DFT results

Task: estimate the DFT-r2SCAN result for one impact of a neutral 25 eV He atom on restructured variant of non-crystalline Si3N4 carrying both NH and F (incident along the surface normal, aim point 0.1 Å from the topmost Si, trajectory 0.69 Å from F (0.6 Å above the top) and 0.10 Å from Si (0.8 Å below the top), T = 0 K) (remark: not checked against measurements; one trajectory, not a mean; a learned potential made the glass).
Answer: ΔE from the pre-impact slab and free projectile to the relaxed slab and everything that left it, at rest 2.71 eV

Q: What does r2SCAN+rVV10 on r2SCAN geometries give for one impact of a neutral 25 eV Ar atom on initially clean Si(100)-p(2×2) buckled-dimer surface with F at a coverage of 8.5 × 10¹⁴ cm⁻² (normal incidence aimed 0.78 Å from F and 0.24 Å from Si, these being 1.4 Å above and 0.1 Å below the top respectively, slab at 0 K) (remark: not checked against measurements; one trajectory, not a mean)?
A: The ΔE from the pre-impact slab and free projectile to the relaxed slab and everything that left it, at rest is 6.50 eV.

Task: estimate the RPBE on r2SCAN geometries result for one impact of a neutral 25 eV Xe atom on non-crystalline SiO2 with Si-CH3 groups at 4.1 per nm² (incident along the normal, on a line that passes 0.98 Å from H 1.2 Å above the top and 1.54 Å from H 1.4 Å above the top, slab at 0 K) (remark: not checked against measurements; a longer run might end differently; one trajectory, not a mean; a learned potential made the glass).
Answer: long-term energy change, relaxed Xe-bearing slab and sputtered species at rest, relative to the intact slab plus the free Xe projectile 1.84 eV